First-principles data

compound, symmetry, method, result
Mg2S3O, P21, DFT (PBEsol), average electron effective mass 1.16 m_0
ZrTaVSi6, P2, hybrid DFT (HSE06), DOS within ~0.2 eV of E_F 0.205 states/eV per atom
Cd7HgTe8, P3m1, DFT (r2SCAN), average electron effective mass 0.08 m_0
CsLiCl2, P4/nmm, DFT (PBEsol), calculated E_g^dir 5.388 eV